Within DFT-PBE, hexagonal HfIrPt (P6₃/mmc) is found to have a calculated band gap of 0.00 eV.
Within r²SCAN+rVV10, RbCu2IBr2 (Cmcm) is found to have a V/N of 28.8 Å³ per atom.
Within r²SCAN+U, NaCdMoF6 (P312) is found to have a bulk modulus of 41 GPa, a modulus of elasticity in shear of 18 GPa and an elastic modulus of 48 GPa.
orthorhombic LaZnGe₂ (Cmcm) was studied in DFT-r2SCAN, where its net magnetization equals 0.00 Bohr magnetons per atom.
orthorhombic RbSc₂F₇ (Cmmm) was studied in DFT-r2SCAN, where its V/N equals 14.3 Å³ per atom.
Within DFT-PBEsol, orthorhombic lanthanum iodide (Cmcm) is found to have a mass density of 5.61 g/cm3. In experiments on it, the density is 5.63 g/cm³.
Within r²SCAN+U, triclinic Co₈O₃(PO₄)₄Cl (P1) is found to have a formation energy per atom of -1.81 eV per atom.
Within DFT-HSE06, monoclinic LiGeTaO₅ (Cc) is found to have a calculated minimum direct energy gap of 5.35 eV.